Formula, Space group, experimental value, Method, Result
Cs2KTaPo4, I-42m, -, r2SCAN+rVV10, cesium electric field gradient (V_zz) -8.79 ×10²¹ V/m²; EFG asymmetry parameter η at the Cs site 0.55; absolute value of eQV_zz/h at the cesium nucleus 0.729 MHz; highest NQR transition frequency for Cs 0.151 MHz; potassium electric field gradient (V_zz) -2.08 ×10²¹ V/m²; EFG asymmetry parameter η at the K site 0.00
C12H18N4Se2, C2/c, -, r2SCAN+rVV10, calculated minimum direct energy gap 3.46 eV
C14H10N6, P-1, -, r2SCAN+rVV10, calculated direct-gap volume deformation potential a_V 0.51 eV; bulk modulus under hydrostatic loading 13.1 GPa
RbPt2S3, R-3m, -, DFT-r2SCAN, rate of change of the band gap with pressure -26.7 meV/GPa; calculated dE_g/d ln V 0.84 eV; calculated direct-gap volume deformation potential a_V 1.02 eV; bulk modulus under hydrostatic loading 31.6 GPa
IrRh5Cr2, Amm2, -, DFT-r2SCAN, density of states at the Fermi level with spin-orbit coupling 0.98 per eV per atom; E_coh (SOC) 5.10 eV atom⁻¹
GaCu2, P-62m, -, DFT-r2SCAN, "ε″ (interband, 0.5 eV) 40; ε″ (interband, 0.75 eV) 27; ε″ (interband, 1 eV) 24; ε″ (interband, 1.25 eV) 19; ε″ (interband, 1.5 eV) 17; ε″ (interband, 2 eV) 17"
C12H14Cl4N4O2Pt, P-1, -, r2SCAN+rVV10, effective electron mass at 8° to the [01−1] direction 1.9 m_0; effective electron mass at 19° to the [011] direction 9.2 m_0; effective electron mass at 6° to the a direction 18 m_0
BaNO3Cl, Pnma, "density 4.64 g/cm³ (X-ray density, X-ray diffraction)", DFT-r2SCAN, E_above_hull 3 meV/atom; cohesive energy per atom 4.40 eV atom⁻¹; volumetric mass density 3.94 g/cm^3